Simulation summary

## La2SeS2 (Cmc2_1)
r²SCAN + SOC results
valence spin splitting: 0.00 meV
valence spin splitting coefficient α: 0.09 eV Å
conduction spin splitting: 0.00 meV

## Ni4ZnAl3 (P4/mmm)
DFT (r2SCAN) results
interband ε2 (0.5 eV): 55
interband ε2 (0.75 eV): 15
interband ε2 (1 eV): 7.8
interband ε2 (1.25 eV): 7.6
interband ε2 (1.5 eV): 7.6
interband ε2 (2 eV): 8.0

## C8H16BaN4O9S2 (P-1)
r²SCAN+rVV10 results
volume: 9.8 Å³/atom

## Ni2FeRhO6 (R3)
hybrid DFT (HSE06) results
sizes of the largest moments within atomic spheres (Fe): 3.95 μB
sizes of the largest moments within atomic spheres (Ni): 1.50 μB
sizes of the largest moments within atomic spheres (Rh): 0.48 μB
sizes of the largest moments within atomic spheres (O): 0.12 μB

## Sc5As2Se2 (Cmce)
DFT (r2SCAN) results
elastic constant (C11): 173 GPa
elastic constant (C12): 48.6 GPa
elastic constant (C13): 51.3 GPa
elastic constant (C22): 152 GPa
elastic constant (C23): 29.2 GPa
elastic constant (C33): 147 GPa

## La4C2Br5 (Immm)
r²SCAN+rVV10 results
states at the Fermi level: 0.18 per eV per atom

## La2IrAuGa (P2_1/m)
DFT (r2SCAN) results
mean interband ε2 from 800 to 2500 nm: 40

## La4PtSn3 (Pmm2)
DFT (r2SCAN) results
magnetisation: 0.017 T
spin polarisation at Fermi level: 3 %

## Ti2SeS3 (Pm)
r²SCAN+rVV10 results
states at the Fermi level per eV per atom of its element (Ti 3d): 0.11
states at the Fermi level per eV per atom of its element (Se 4p): 0.032
states at the Fermi level per eV per atom of its element (S 3p): 0.023

## Mn3Co3Ga2 (Pmmm)
DFT (r2SCAN) results
electrons per atom (filled shells, Mn 3d): 5.7
band centre from the Fermi level (filled shells, Mn 3d): -2.85 eV
electrons per atom (filled shells, Co 3d): 7.8
band centre from the Fermi level (filled shells, Co 3d): -2.71 eV
electrons per atom (filled shells, Ga 4s): 1.3
band centre from the Fermi level (filled shells, Ga 4s): -7.61 eV

## BaRh2(SeO3)4 (P2/c)
r²SCAN shifted to the HSE06 gap results
onset of direct absorption at 1 per μm: 3.58 eV
calculated onset above band gap: 0.18 eV
onset of direct absorption at 10 per μm: 3.80 eV
direct absorption at 589 nm: 0.00 per μm
efficiency of an ideal solar cell 0.5 μm thick by direct absorption: 1.0 %

## K2VSe3 (P-1)
r²SCAN+rVV10 results
largest spin moment within a sphere: 0.50 μB

## Zr2AsTe (P6_3/mmc)
DFT (r2SCAN) results
interband ε2 (3 eV): 8.5
interband ε2 (5 eV): 11

## cerium oxychloride (P4/nmm)
r²SCAN+U results
site moments (Ce): 0.94 μB

## C10H18Cu2N4O10 (P-1)
r²SCAN+rVV10 results
net moment: 0.02 μB/atom

## LaNiZn2 (Cmcm)
DFT (r2SCAN) results
elastic constant (C11): 127 GPa
elastic constant (C12): 54.6 GPa
elastic constant (C13): 89.0 GPa
elastic constant (C22): 108 GPa
elastic constant (C23): 49.3 GPa
elastic constant (C33): 103 GPa

## Mn5Rh6Ge (Immm)
DFT (r2SCAN) results
field gradient Vzz (Ge): -0.38 ×10²¹ V/m²
field gradient's asymmetry (Ge): 0.26
quadrupole coupling size (Ge): 1.82 MHz
highest NQR line (Ge): 0.301 MHz

## Ba4Ag2Au (C2/m)
DFT (r2SCAN) results
elastic constant (C11): 36.0 GPa
elastic constant (C12): 14.4 GPa
elastic constant (C13): 13.5 GPa
elastic constant (C22): 34.6 GPa
elastic constant (C23): 14.6 GPa
elastic constant (C33): 17.2 GPa

## Y2Sc3Si4 (P2_1/c)
DFT (r2SCAN) results
remark: metallic, and in good metals electrons carry most of the heat
bulk over shear modulus: 1.51
longitudinal sound speed: 6.77 km/s
transverse sound speed: 4.01 km/s
mean sound speed: 4.45 km/s
Debye temperature: 484 K
minimum lattice thermal conductivity: 1.1 W/(m K)

## AuAsO4 (I-4)
DFT (r2SCAN) results
gap slope with pressure: 24.9 meV/GPa
calculated gap slope with log volume: -1.37 eV
calculated least direct gap slope with log volume: -1.97 eV
hydrostatic bulk modulus: 55.0 GPa

## alpha-FeSO3·3H2O
r²SCAN+U+rVV10 results
volume: 8.9 Å³/atom

## Y2MoO6 (I41/acd)
r²SCAN + SOC results
valence spin splitting: 0.00 meV
valence spin splitting coefficient α: 0.00 eV Å
conduction spin splitting: 0.00 meV
conduction spin splitting coefficient α: 0.00 eV Å

## CsNpV2O8 (C2/m)
r²SCAN+U results
calculated band gap: 1.24 eV

## Sr4CaAu5 (P4/mmm)
DFT (r2SCAN) results
colour CIELAB (L*): 70
colour CIELAB (a*): 14
colour CIELAB (b*): 20
colour CIELAB (C*): 25